Computed values

| crystal | case | theory | remark | Bader charge of W (ground state) [e] | Bader charge of W (with the core hole, counting its charge) [e] | range of the initial-state W 4f7/2 shifts over the like atoms (highest less lowest) [eV] |
|---|---|---|---|---|---|---|
| bare W(110) | surface W atom (bonded to 10 W, and to N and Ta of the adsorbate; 0.2 Å above the adsorbate-free surface's top heavy atom; one of 2 alike) beside intact adsorbed Ta(NMe2)5, coverage 0.88 per nm² | r2SCAN on r2SCAN+rVV10 geometries | partly dissociated, with a bond stretched by over 18%; at best metastable, as a reacted form is lower | 0.15 | -0.45 | 0.06 |